DFT results

crystal & space group & method & total magnetic moment per atom [μ_B/atom] \\
\hline
GeBrF & P2$_{1}$/c, No. 14 & r²SCAN+rVV10 & 0.00 \\